Computed values

crystal & space group & system & functional & remark & equilibrium E$_{a}$ for Pd-vacancy-assisted diffusion from the ground-state site, Pd-rich [eV] & equilibrium activation energy Q for diffusion via Pd vacancies in the Si-rich limit, measured from its lowest-energy site [eV] \\
\hline
Pd2Si & P-62m & dissolved W, rich limits set by the pure elements or spontaneous vacancies, ignoring other compounds & RPBE on r²SCAN geometries & the same calculation in r2SCAN missed its lab check & 3.61 & 1.74 \\